DFT results

r2SCAN+U gives ZnFeO(PO4) (C2/c) a rigidity modulus of 69 GPa and a Young's modulus of 181 GPa.
r2SCAN+U predicts that LaCuO3 (R-3c) has a rigidity modulus of 70 GPa and a Young's modulus of 185 GPa.
r2SCAN+U predicts that MoAsO4 (Cc) has a rigidity modulus of 62 GPa and a Young's modulus of 142 GPa.
r²SCAN predicts that Bi2Mg4O9 (P-3c1) has a rigidity modulus of 77 GPa and a Young's modulus of 195 GPa.